compound  case  method  shortest Sn-Ru contact [Å]  Bader charge of the Sn solute [e]  expansion normal to the boundary relative to the clean boundary [Å]
Sn at the symmetric tilt GB in hcp Ru with boundary plane (10-11) and tilt axis [1-210]  replacing Ru, 2.53 solute atoms per nm²  r2SCAN meta-GGA  2.65  0.64  0.10